{"formula": "Cs3PdH5", "sg": "P4/mbm", "case": "neutral Cu interstitial, 36-atom cell", "xc": "DFT-PBEsol", "remark": "doubtful: the moment doesn't fit the electron count, so bands are partly filled on this k-mesh", "net spin moment of the cell [μB]": 0.852, "largest spin moment on one atom [μB]": 0.094}
{"formula": "TlSnBr3", "sg": "R3c", "case": "Hg substituting for Tl, 1 in 6", "xc": "DFT (r2SCAN)", "remark": "doubtful: the moment doesn't fit the electron count, so bands are partly filled on this k-mesh", "net spin moment of the cell [μB]": 0.556, "largest spin moment on one atom [μB]": 0.064}
{"formula": "Y2OS2", "sg": "P21/c", "case": "Br substituting for S (5-fold site), 1 in 16", "xc": "DFT-PBEsol", "remark": "doubtful: the moment doesn't fit the electron count, so bands are partly filled on this k-mesh", "net spin moment of the cell [μB]": 0.809, "largest spin moment on one atom [μB]": 0.036}
{"formula": "manganese palladium oxide (MnPd₂O₆)", "sg": "P3̄1m, no. 162", "case": "neutral missing oxygen atom, 27-atom cell", "xc": "DFT-PBEsol", "net spin moment of the cell [μB]": 9, "largest spin moment on one atom [μB]": 2.918}